First-principles data

MgLaScIn (space group Imm2) | SG4 | N(E) within ~0.4 eV of E$_{F}$ 0.776 states/eV per atom
TiSn$_{3}$S$_{6}$Te$_{2}$ (space group P3m1) | HSE06+D3(BJ) | N(E) within ~0.4 eV of E$_{F}$ 0.145 states/eV per atom
Ta3B4 (space group Immm) | PBEsol | N(E) within ~0.4 eV of E$_{F}$ 0.267 states/eV per atom
ZrTa$_{3}$Si$_{3}$GeTe$_{4}$ (space group Cm) | PBEsol | N(E) within ~0.4 eV of E$_{F}$ 0.400 states/eV per atom
Sc$_{6}$Bi$_{2}$SbS$_{3}$ (space group C2/m), +0.8% uniaxial strain along [010] | optB88-vdW | N(E) within ~0.4 eV of E$_{F}$ 0.522 states/eV per atom
TaAg (space group C2/m) | vdW-DF2 | N(E) within ~0.4 eV of E$_{F}$ 0.901 states/eV per atom
Rh$_{2}$PtCu$_{3}$ (space group Pm) | r2SCAN+SOC | N(E) within ~0.4 eV of E$_{F}$ 1.025 states/eV per atom
Ti$_{2}$Pb (space group Cmcm) | r2SCAN+SOC | N(E) within ~0.4 eV of E$_{F}$ 0.919 states/eV per atom
Ga$_{4}$AlN$_{4}$Sb (space group Imm2) | WC | N(E) within ~0.4 eV of E$_{F}$ 0.133 states/eV per atom
Y$_{3}$ZnIn$_{2}$ (space group P4/mmm) | r2SCAN+SOC | N(E) within ~0.4 eV of E$_{F}$ 0.543 states/eV per atom
ordered BaMg$_{0.5}$Cd$_{0.5}$Pt$_{2}$In (space group C222) | LDA | N(E) within ~0.4 eV of E$_{F}$ 0.466 states/eV per atom | excess enthalpy over a mechanical mixture of I-4m2 BaMgPt$_{2}$In and I-4m2 BaCdPt$_{2}$In -2.252 meV/atom
Cs$_{4}$BiSb$_{3}$N$_{4}$ (space group Cm) | TM | N(E) within ~0.4 eV of E$_{F}$ 0.591 states/eV per atom
Ti$_{6}$ReMoNi$_{4}$ (space group I4/mmm) | r2SCAN+rVV10 | N(E) within ~0.4 eV of E$_{F}$ 0.967 states/eV per atom
ordered Mn$_{3}$GaSn$_{0.5}$Si$_{1.5}$ (space group Cmmm) | PBEsol+SOC | N(E) within ~0.4 eV of E$_{F}$ 0.822 states/eV per atom | maximum atom-resolved spin moment 1.799 μB | largest orbital moment magnitude on any atom 0.027 μB
AuNi$_{2}$ (space group I4/mmm) | PBEsol | N(E) within ~0.4 eV of E$_{F}$ 1.356 states/eV per atom | spin polarization near E$_{F}$ -58.71 % | Hill-averaged shear modulus G$_{H}$ 59.26 GPa | modulus of elasticity (Hill average) 161.8 GPa | ω$_{max}$(Γ) of the simulation cell 253.9 1/cm | maximum atom-resolved spin moment 0.564 μB
Ti$_{4}$FeZn (space group P4/mmm) | r²SCAN | N(E) within ~0.4 eV of E$_{F}$ 0.730 states/eV per atom
FeIr$_{3}$ (space group Fmmm) | PBEsol | N(E) within ~0.4 eV of E$_{F}$ 1.050 states/eV per atom | spin polarization near E$_{F}$ 1.95 % | ω$_{max}$(Γ) of the simulation cell 229.3 1/cm | maximum atom-resolved spin moment 2.421 μB
VCrNbC$_{3}$ (space group C2) | PBEsol | N(E) within ~0.4 eV of E$_{F}$ 0.630 states/eV per atom | spin polarization near E$_{F}$ 23.65 % | ω$_{max}$(Γ) of the simulation cell 768.0 1/cm | maximum atom-resolved spin moment 1.319 μB
MnWPt10 (space group C2/m) | HSE06 (remark: not the ground state; doubtful) | N(E) within ~0.4 eV of E$_{F}$ 0.596 states/eV per atom
Sc3WZn2 (space group P4/mmm) | HSE12s (remark: doubtful: it relaxed to a cell whose proportions differ from the given one's by over 8%) | N(E) within ~0.4 eV of E$_{F}$ 0.732 states/eV per atom
HfZrNbN$_{3}$ (space group P-6m2) | optB86b-vdW | N(E) within ~0.4 eV of E$_{F}$ 0.370 states/eV per atom
ordered ZrTiSi$_{0.5}$Ge$_{0.5}$ (space group Imma) | HISS | N(E) within ~0.4 eV of E$_{F}$ 0.549 states/eV per atom | excess enthalpy over a mechanical mixture of P4/nmm ZrTiSi and P4/nmm ZrTiGe -1.491 meV/atom
Ta$_{3}$AgAu (space group I4mm) | r²SCAN | N(E) within ~0.4 eV of E$_{F}$ 0.563 states/eV per atom | ω$_{max}$(Γ) of the simulation cell 183.2 1/cm | excess enthalpy over a mechanical mixture of I4/mmm Ta$_{3}$Au$_{2}$ and I4/mmm Ta$_{3}$Ag$_{2}$ -6.074 meV/atom
Si$_{2}$GeC (space group C2/m) | r2SCAN+SOC | N(E) within ~0.4 eV of E$_{F}$ 0.097 states/eV per atom
SnPt$_{2}$S$_{2}$Te$_{3}$Se (space group Cm) | HSE06+D3(BJ) (remark: doubtful: it relaxed to a cell whose proportions differ from the given one's by over 8%) | N(E) within ~0.4 eV of E$_{F}$ 0.163 states/eV per atom | excess enthalpy over a mechanical mixture of C2/m SnPt$_{2}$S$_{2}$Se$_{4}$ and C2/m SnPt$_{2}$S$_{2}$Te$_{4}$ 27.13 meV/atom
ordered YNi$_{4}$Sn$_{0.5}$Ge$_{0.5}$ (space group Immm) | BLYP | N(E) within ~0.4 eV of E$_{F}$ 0.721 states/eV per atom
Ta$_{2}$TiFe$_{3}$Co$_{3}$Si$_{3}$ (space group Imm2) | r²SCAN | N(E) within ~0.4 eV of E$_{F}$ 0.349 states/eV per atom | spin polarization near E$_{F}$ 80.79 % | ω$_{max}$(Γ) of the simulation cell 351.1 1/cm | maximum atom-resolved spin moment 1.058 μB | excess enthalpy over a mechanical mixture of F-43m TiFeCoSi and F-43m TaFeCoSi 3.104 meV/atom
Sc$_{8}$Zr$_{2}$ZnIn (space group I4/mmm) | vdW-DF-cx | N(E) within ~0.4 eV of E$_{F}$ 1.356 states/eV per atom
Hf$_{8}$Rh$_{2}$AgAu (space group I4/mmm), -3% biaxial strain in the (110) plane | LDA | N(E) within ~0.4 eV of E$_{F}$ 0.618 states/eV per atom
ordered Ba$_{1.5}$Sr$_{0.5}$PtI (space group Pm) | PBEsol | N(E) within ~0.4 eV of E$_{F}$ 0.470 states/eV per atom | Hill-averaged shear modulus G$_{H}$ 13.65 GPa | modulus of elasticity (Hill average) 35.63 GPa | ω$_{max}$(Γ) of the simulation cell 125.7 1/cm | excess enthalpy over a mechanical mixture of P21/m Sr$_{2}$PtI and P21/m Ba$_{2}$PtI -3.712 meV/atom | ν$_{H}$ 0.305
Ge$_{3}$Sb$_{4}$ (space group Fd-3m) | mTASK | N(E) within ~0.4 eV of E$_{F}$ 0.612 states/eV per atom
ZrW3S7Se (space group P3m1) | rVV10 | N(E) within ~0.4 eV of E$_{F}$ 0.413 states/eV per atom | Hill-averaged shear modulus G$_{H}$ 33.00 GPa | modulus of elasticity (Hill average) 80.48 GPa | C11 148.2 GPa | C12 18.68 GPa | C13 20.26 GPa